r2SCAN gives the (112) surface of HfNi2B2 (I4/mmm) (no spin) a work function φ of 4.6 eV.

r2SCAN+rVV10 predicts that CaMg8Ga4 (I4/mmm) has a K0 of 48 GPa.

r2SCAN predicts that pyrochlore Os2Bi2O7 (100) has an ionisation energy of 4.5 eV.

r2SCAN gives Y2Zn3 (Cmcm) an average volume per atom of 21 Å^3/atom.